Simulation summary

According to r²SCAN, an O atom (bonded to 3 Ga and 1 Zn at 1.85 to 2.07 Å) in amorphous indium gallium zinc oxide with an atomic ratio of In:Ga:Zn = 1:4:1 (sample 7, generated by quenching, no defect introduced) (remark: such values missed their lab check; a learned potential made the glass) has a nuclear quadrupole coupling constant C_Q of ¹⁷O of -2.31 MHz and an electric-field-gradient (EFG) asymmetry η of 0.72.